r²SCAN+rVV10 on rescaled r²SCAN geometries gives the V_Ti–N complex in Ti2AlC in #194 (N surrounded by 2 Al and 2 Ti, one Al transferred from the Al to the Ti sublattice, including the cost of creating the vacancy, N from NH3 decomposition with H2 evolution, removed Ti relative to the pure element) (remark: not checked against measurements) a dissolution energy neglecting zero-point vibrations of 3.90 eV and a zero-point-corrected dissolution energy (zero-point term from r²SCAN) of 3.46 eV.

DFT (r2SCAN) gives a Ta-on-Nb substitution in NbSi2 in #180 (chemical potentials bounded by the elemental phases or spontaneous vacancy formation, competing compounds not considered) (remark: not checked against measurements) a solution energy of Ta under Nb-rich conditions, relative to bulk Ta of 0.22 eV and a solution energy of Ta under Si-rich conditions, relative to bulk Ta of -1.39 eV.

PBEsol on r²SCAN geometries predicts that interstitial Sb in amorphous W39Si23N38 (largest-void insertion with ionic relaxation, mean of the per-site values) (remark: not checked against measurements; a learned potential made the glass; the glass settled further at some sites) has an insertion energy relative to bulk Sb of 0.96 eV.

PBEsol on r²SCAN geometries predicts that interstitial Ti in amorphous La2O3 (charge state +4, EF at midgap, averaged over the lowest-energy site of each cell) (remark: not checked against measurements; a learned potential made the glass; the glass settled further in some cells; this method may prefer other sites) has an insertion energy relative to bulk Ti of -5.33 eV and an E_sol vs. isolated Ti atom of -11.15 eV.

DFT (r2SCAN) predicts that Fe on B's site in TiB2 in P6/mmm (rich limits set by the pure elements or spontaneous vacancies, ignoring other compounds) (remark: not checked against measurements; may not be converged with the cell's size) has a solution energy of Fe under Ti-rich conditions, relative to bulk Fe of 3.60 eV and a solution energy of Fe under B-rich conditions, relative to bulk Fe of 5.29 eV.

HSE06 on r²SCAN geometries gives an isolated Ge atom dissolved interstitially in an amorphous Si-rich SiN:H dielectric (H atomic fraction 13%) (defect charge 0, energetically preferred site of each cell, arithmetic mean over cells) (remark: not checked against measurements; the glass is a bond-switching model) an E_sol vs. isolated Ge atom of -2.63 eV.

r²SCAN+rVV10 on r²SCAN geometries gives an extra Ru atom in amorphous La2O3 (charge +2, Fermi level at mid-gap, mean over cells' lowest sites) (remark: not checked against measurements; a learned potential made the glass; the glass settled further in some cells) an insertion energy relative to bulk Ru of 0.73 eV.

RPBE on rescaled r²SCAN geometries gives a He interstitial in CoSi in #198 (ground-state site, source gas: He) (remark: not checked against measurements) a dissolution energy neglecting zero-point vibrations of 5.78 eV and a zero-point-corrected dissolution energy (zero-point term from r²SCAN) of 5.90 eV.

DFT (r2SCAN) gives a Ru-on-C substitution in HfC in #225 (remark: not checked against measurements) a dissolution energy of Ru with bulk Ru and diamond as reference states of 6.98 eV.

PBEsol on r²SCAN geometries predicts that a Co-on-Si substitution in TiSi in #62 (chemical potentials bounded by the elemental phases or spontaneous vacancy formation, competing compounds not considered) (remark: not checked against measurements) has a solution energy of Co under Ti-rich conditions, relative to bulk Co of -0.45 eV and a solution energy of Co under Si-rich conditions, relative to bulk Co of 1.26 eV.

DFT (r2SCAN) predicts that Ru on Rh's site in RhSi in Pnma (rich limits set by the pure elements or spontaneous vacancies, ignoring other compounds) (remark: not checked against measurements) has a solution energy of Ru under Rh-rich conditions, relative to bulk Ru of 0.51 eV and a solution energy of Ru under Si-rich conditions, relative to bulk Ru of -1.18 eV.

PBEsol on r²SCAN geometries predicts that a Sb-on-Ti substitution in TiAl3 in #139 (chemical potentials bounded by the elemental phases or spontaneous vacancy formation, competing compounds not considered) (remark: not checked against measurements) has a solution energy of Sb under Ti-rich conditions, relative to bulk Sb of 3.32 eV and a solution energy of Sb under Al-rich conditions, relative to bulk Sb of 1.70 eV.

RPBE on r²SCAN geometries gives a Sb-on-Nb substitution in NbB2 in #191 (remark: not checked against measurements) a defect formation energy of dissolved Sb, chemical potentials fixed by bulk Sb and bulk Nb of 7.24 eV.

PBEsol on rescaled r²SCAN geometries gives the V_Si–P complex in TaSi2 in #180 (5 Ta and 7 Si around P, counting Si vacancy formation relative to pure Si, P supplied by PH3 with loss of H2) (remark: not checked against measurements) a dissolution energy neglecting zero-point vibrations of -0.03 eV and a zero-point-corrected dissolution energy (zero-point term from r²SCAN) of -0.21 eV.

DFT (r2SCAN) predicts that an extra Ru atom in amorphous MgAl2O4 (charge +4, Fermi level at mid-gap, mean over cells' lowest sites) (remark: not checked against measurements; a learned potential made the glass) has an insertion energy relative to bulk Ru of 7.04 eV and an E_sol vs. isolated Ru atom of 0.77 eV.

DFT (r2SCAN) gives Na on Ta's site in TaN in P-6m2 (rich limits set by the pure elements or spontaneous vacancies, ignoring other compounds) (remark: not checked against measurements; a structure wasn't relaxed in its final electronic state) a solution energy of Na under Ta-rich conditions, relative to bulk Na of 3.68 eV and a solution energy of Na under N-rich conditions, relative to bulk Na of 1.03 eV.